First-principles data

* ordered Sn$_{0.125}$Ge$_{0.25}$Si$_{0.625}$ in Pmm2, No. 25, Ga replacing Ge (site 2 of 2), 1 of 8 replaced: r2SCAN+rVV10 substitutional energy 0.44 eV
* Cr3Si-type Nb$_3$Al, Co replacing Nb, 1 of 24 replaced: r²SCAN length of lattice vector a 5.156 Å, average nearest-neighbor distance at the 14-coordinate dopant site 2.969 Å, change in cell volume per atom -1.530 %
* AgAs2 in P21/c, (001) surface, 7.7 Å film: r²SCAN mean nearest-neighbour (NN) spacing 2.447 Å, extent of the slab's atomic coordinates along the surface normal 6.658 Å, shortest interatomic contact 2.299 Å
* In-Sn compound In$_3$Sn$_4$ in I4/mmm, No. 139: MS0 electronic density of states near the Fermi level (within about 0.4 eV) 0.481 states/eV per atom
* niobium tungsten ruthenium oxide Nb$_2$WRuO$_8$ in Cmmm, No. 65, (010)-oriented surface, slab thickness = 6.9 Å: vdW-DF3-opt2 electronic density of states near the Fermi level (within about 0.2 eV) 0.483 states/eV per atom
* Gd$_2$B$_3$C$_2$ in Cmmm, No. 65, (100)-oriented surface, slab thickness = 8.5 Å: PBEsol electron work function 3.72 eV
* niobium vanadium carbide Nb$_4$V$_2$C$_3$ in P31m, No. 157, (10$\bar{1}$0)-oriented surface, slab thickness = 4.6 Å: HISS calculated energy band gap 0.00 eV
* scandium platinum arsenide Sc$_2$Pt$_8$As in P4/mmm, No. 123: HSEsol electronic density of states near the Fermi level (within about 0.4 eV) 0.305 states/eV per atom
* Ga6AlAs4Sb3 in P1, Sn substituting for As (site 2 of 4), 1 in 8: PBEsol substitutional energy 1.08 eV
* In$_3$GeO$_6$ in Cmc2$_1$, No. 36, Sn replacing In (5-fold site), 1 of 12 replaced: rMS-RPBEl electronic density of states near the Fermi level (within about 0.4 eV) 0.087 states/eV per atom
* Pd-Cu-Ga compound Pd$_6$CuGa in P4/mmm, No. 123, neutral Pd vacancy (site 1 of 2), cell size N$_{atoms}$ = 32: PBEsol electronic density of states near the Fermi level (within about 0.4 eV) 0.876 states/eV per atom
* titanium bismuth phosphide Ti$_6$Bi$_2$P, slab cut parallel to the (10$\bar{1}$0) plane, ~12 Å thick, indexed on the ordered crystal's axes, outermost Ti replaced by Ta: v2-sregTM electron work function 4.13 eV
* Mg-La-Cu-Zn compound MgLaCuZn in F$\bar{4}$3m, No. 216: N12 electronic density of states near the Fermi level (within about 0.4 eV) 0.606 states/eV per atom
* Ti$_3$NbC$_2$N$_2$ in Cmmm, No. 65, neutral antisite N on the C sublattice, pure-element reservoirs, 32-atom supercell: PBEsol defect formation enthalpy ΔH$_f$ -1.63 eV
* In$_2$GaPSb$_2$ in I$\bar{4}$m2, No. 119, (100)-oriented surface, slab thickness = 8.7 Å: LDA (remark: doubtful: it includes the strain energy of another functional's geometry) specific surface energy 0.61 J/m2
* hafnium sulfide HfS$_2$ in R$\bar{3}$m, No. 166, nanosheet, number of layers: 3: HSE06+D3 mean nearest-neighbour (NN) spacing 2.534 Å, separation of the outermost nuclei along the surface normal 15.25 Å, mean spacing of neighbouring layers 6.192 Å
* V-Mo compound VMo, slab cut parallel to the (001) plane, ~12 Å slab cut parallel to {100} of the cubic parent structure, with Re occupying the outermost Mo sites: r²SCAN electronic density of states near the Fermi level (within about 0.2 eV) 1.004 states/eV per atom
* Au-Zn-Al compound Au$_2$Zn$_2$Al in P2/c, No. 13, neutral Zn vacancy (12-fold site), pure-element reservoirs, 30-atom supercell: BEEF-vdW (remark: doubtful) defect formation enthalpy ΔH$_f$ 0.59 eV
* TiMo$_3$Se$_7$Te in P1, No. 1, Bi replacing Se (site 3 of 7), 1 of 14 replaced: r2SCAN+D3(BJ) substitutional energy 2.14 eV
* Mn2Ni12AlCd in I4/mmm: r²SCAN magnetization M 0.80 μB per atom
* iron aluminum germanide Fe$_6$AlGe in P$\bar{6}$m2, No. 187: HISS (remark: doubtful: the cells may be in different spin or electronic states, so their differences needn't come from the stated change) electronic density of states near the Fermi level (within about 0.4 eV) 0.302 states/eV per atom, spin polarization near E$_F$ -23.96 %, largest atomic spin magnetic moment 3.048 μB
* Pt-Au compound PtAu in P4/nmm, No. 129, neutral antisite Pt on the Au sublattice, supercell of 36 atoms, under platinum-rich conditions: r2SCAN+rVV10 defect formation enthalpy ΔH$_f$ 0.19 eV
* Sr2CaPt4Ga3 in C222, Co substituting for Pt (site 3 of 3), 1 in 12: HSE06 electronic density of states near the Fermi level (within about 0.4 eV) 0.391 states/eV per atom
* ordered In$_{0.5}$Ga$_{0.5}$As in Amm2, No. 38, (110)-oriented surface, slab thickness = 8.7 Å: PBEsol mean nearest-neighbour (NN) spacing 2.573 Å, extent of the slab's atomic coordinates along the surface normal 8.240 Å, shortest interatomic contact 2.430 Å
* Ba-Cu compound BaCu in R$\bar{3}$m, No. 166, (11$\bar{2}$0)-oriented surface, slab thickness = 8.7 Å: rev-vdW-DF2 electronic density of states near the Fermi level (within about 0.2 eV) 0.690 states/eV per atom
* niobium vanadium oxide Nb$_3$VO$_{10}$ in P1, No. 1: HSE06 calculated energy band gap 3.41 eV
* Ti-V-Mo-Co compound TiVMoCo in F$\bar{4}$3m, No. 216: LDA electronic density of states near the Fermi level (within about 0.2 eV) 0.714 states/eV per atom
* calcium copper gallium germanide CaCu$_2$GaGe in Imm2, No. 44, neutral antisite Cu on the Ge sublattice, pure-element reservoirs, 25-atom supercell: MS-PBEl (remark: doubtful: it includes the strain energy of another functional's geometry) defect formation enthalpy ΔH$_f$ 1.02 eV
* Rb$_2$TeO$_2$F$_4$ in I4/m, No. 87, (101)-oriented surface, slab thickness = 15.3 Å: HSE06 conduction band minimum below the vacuum level 2.14 eV
* La-Ni-Au compound LaNiAu$_2$ in Cmcm, No. 63: PET-OMat-S (machine-learned potential) softest optical mode frequency at q = 0 (negative if unstable) 55.63 cm^-1
* Sc$_4$NiPt$_3$Cu$_4$Sn$_4$ in P$\bar{4}$3m, No. 215: PBEsol E$_f$ -0.65 eV atom⁻¹
* Ta-Nb-Rh compound Ta$_2$Nb$_5$Rh in I4/mmm, No. 139, neutral Ta vacancy, cell size N$_{atoms}$ = 32: HSE06 electronic density of states near the Fermi level (within about 0.4 eV) 0.711 states/eV per atom